DFT results

1. Ba3Mn2O6 (space group I4/mmm): r2SCAN+U density of states at the Fermi energy 0.15 per eV per atom
2. orthorhombic Zr2Au3Al (space group Fmmm): r2SCAN density of states at the Fermi energy 0.52 per eV per atom
3. ZrTiW (space group Imma): r2SCAN density of states at the Fermi energy 1.26 per eV per atom
4. monoclinic silver bismuthate (space group C2/m): r2SCAN density of states at the Fermi energy 0.076 per eV per atom
5. orthorhombic LaPS (space group Pnma): r2SCAN density of states at the Fermi energy 0.005 per eV per atom
6. tetragonal La2Cu2AsO2Se (space group P4mm): r2SCAN density of states at the Fermi energy 0.21 per eV per atom
7. LaCoNiGe2 (space group I-4m2): r2SCAN density of states at the Fermi energy 0.44 per eV per atom
8. Zr2Ti4C3As3 (space group C2/c): r2SCAN density of states at the Fermi energy 0.70 per eV per atom
9. Sc2RhGa2 (space group C2/m): r2SCAN density of states at the Fermi energy 0.55 per eV per atom
10. Ba2IrGaN (space group P4/mmm): r2SCAN+rVV10 density of states at the Fermi energy 0.46 per eV per atom
11. hexagonal Mg3Ru2PdSn3 (space group P-62m): r2SCAN density of states at the Fermi energy 0.42 per eV per atom
12. orthorhombic Ag6AuSn (space group Pmm2): r2SCAN density of states at the Fermi energy 0.27 per eV per atom
13. Zr2Pt3Zn (space group P4mm): r2SCAN density of states at the Fermi energy 0.37 per eV per atom
14. orthorhombic CaPtGa (space group Pnma): r2SCAN density of states at the Fermi energy 0.55 per eV per atom
15. monoclinic NiCrSe2 (space group P21/c): r2SCAN+rVV10 density of states at the Fermi energy 0.16 per eV per atom
16. tetragonal Ti2FeAu (space group P4/mmm): r2SCAN density of states at the Fermi energy 0.71 per eV per atom
17. cubic FeCoRhGa (space group F-43m): r2SCAN density of states at the Fermi energy 0.19 per eV per atom
18. monoclinic Sc4PdPt5 (space group C2/m): r2SCAN density of states at the Fermi energy 0.52 per eV per atom
19. Zr4Co3Al16 (space group P4/mmm): r2SCAN density of states at the Fermi energy 0.34 per eV per atom
20. CaY3Bi4 (space group P2/c): r2SCAN+rVV10 density of states at the Fermi energy 0.31 per eV per atom
21. tetragonal CaPd2GeSi (space group P4/nmm): r2SCAN density of states at the Fermi energy 0.45 per eV per atom
22. rhombohedral La2Co2Ni15 (space group R-3m): r2SCAN density of states at the Fermi energy 0.92 per eV per atom
23. Tl5TaSe6 (space group C2/m): r2SCAN+rVV10 density of states at the Fermi energy 0.25 per eV per atom
24. rhombohedral Hf3Ti4TaN8 (space group R-3m): r2SCAN density of states at the Fermi energy 0.39 per eV per atom